orthorhombic Sb2Se3 (space group Pnma, no. 62), Y_{Sb} defect, Wyckoff 4c, CN = 6 (Se), d_avg = 2.95 Å by DFT-HSE06 (remark: a charge may not be stable; the carriers may be the host's own) => lowest stable charge -2 e
Zn4SeS3 (space group P-43m, no. 215), Sb_{Se} defect, ordered alloy by DFT-HSE06 (remark: a further charge may be stable; not checked against measurements) => lowest stable charge -1 e
cubic InAs (space group F-43m, no. 216), B_{i} defect by DD-RSH-CAM (remark: a lower state may be missing; this method missed its lab check) => lowest stable charge 0.00 e
B1 MgO, Ti_{Mg} defect by DD-RSH-CAM (remark: a charge may not be stable; this method missed its lab check) => lowest stable charge -1 e
zinc-blende GaSb (space group F-43m, no. 216), As_{Ga} defect by r2SCAN+rVV10 with HSE06 band edges (remark: a further charge may be stable) => lowest stable charge 0.00 e
rhombohedral YOF (space group R-3m), N on F's site by DFT-HSE06 (remark: a further charge may be stable) => lowest stable charge -2 e
ferroelectric TaLiO3, Mg_{i} defect by DD-RSH-CAM (remark: a lower state may be missing; a further charge may be stable; this method missed its lab check) => lowest stable charge 0.00 e
zinc-blende InP (space group F-43m, no. 216), Rh_{In} defect by DFT-HSE06 => lowest stable charge -1 e